DFT results

Sc2Ge2S5 (P-3m1), sheet, 2 layers / LDA / electron affinity 5.33 eV
TiMoTe<sub>2</sub>Se<sub>2</sub>, 2D form / PBE / electron affinity 4.98 eV
orthorhombic GeSc<sub>2</sub>SeTe<sub>3</sub>(100) surface (Imm2, No. 44), film thickness 5.8 Å / r2SCAN / electron affinity 4.02 eV
TiVO4 (Cmmm), (010) surface, 6.6 Å film / vdW-DF2 / electron affinity 5.49 eV